compound  symmetry  system  functional  result
Hf3O8Zr  Amm2, #38  uniaxial [001] strain of +3%, laterally clamped  BLYP  E_strained − E_unstrained 6.623 meV per atom; uniaxial tensile stress (negative in compression) 5.535 GPa
AlO3Y  P3m1, #156  +2% biaxial strain parallel to (0001)  DFT-PBE  E_strained − E_unstrained 8.370 meV per atom; average of the two in-plane principal stresses (tension taken as positive) 5.236 GPa
4H-Ge  -  +4.5% equibiaxial strain in (0001), other strain components zero  Tersoff (force field)  E_strained − E_unstrained 50.15 meV per atom; average of the two in-plane principal stresses (tension taken as positive) 7.120 GPa
defect chalcopyrite CdGa2Te4  -  +3.6% biaxial strain parallel to (001)  DFT-PBEsol  E_strained − E_unstrained 7.934 meV per atom; average of the two in-plane principal stresses (tension taken as positive) 1.094 GPa
Ge3N8Si3  C2, #5  uniaxial [001] strain of +2.4%, laterally clamped  DFT-PBEsol  E_strained − E_unstrained 5.979 meV per atom; uniaxial tensile stress (negative in compression) 7.634 GPa
delafossite CuN2Ta  R-3m, #166  uniaxial strain ∥ [1-100]: -2%  PET-OMAD-S (machine-learned potential)  E_strained − E_unstrained 3.888 meV per atom; uniaxial tensile stress (negative in compression) -5.370 GPa
LaNb2O8Y  P2, #3  +1.5% equibiaxial strain in (100), other strain components zero  PET-OMat-S (machine-learned potential)  E_strained − E_unstrained 5.413 meV per atom; average of the two in-plane principal stresses (tension taken as positive) 4.166 GPa
Li2NbBiO6  R3  +2% biaxial strain in the (0001) plane, other dimensions held  DFT-PBEsol  E_strained − E_unstrained 4.350 meV per atom; average of the two in-plane principal stresses (tension taken as positive) 3.191 GPa